First-principles data

1. hydroxylated (101) face of α-cristobalite SiO2 with 4.9 OH nm⁻² present as single silanols, band of the O-H stretch of OH bonded to Si (one mode per cell) at the reacting site after the step Zr-O-H* + HfCl4 → Zr-O-HfCl3* + HCl (earlier: ZrCl4 binds at O-H and loses Cl as HCl, then H2O replaces the grafted group's Cl with OH, releasing HCl (three times)), computational cell 1.6 nm² in area: rev-vdW-DF2 (remark: not checked against measurements; the product may have lower forms) IR intensity per cell from the dynamic dipole normal to the surface 2.2 km/mol